{"compound": "monoclinic NaSbTeSe", "space_group": "#10", "method": "PBEsol", "average nearest-neighbor distance around Te (CN = 6) [angstrom]": 3.050, "average nearest-neighbor distance around Se (CN = 6) [angstrom]": 3.056}
{"compound": "monoclinic ordered Sn0.75Ge0.25Te0.25Se0.75", "space_group": "#8", "method": "PBEsol", "average nearest-neighbor distance around Te (CN = 6) [angstrom]": 3.003, "average nearest-neighbor distance around Se (CN = 6) [angstrom]": 2.997}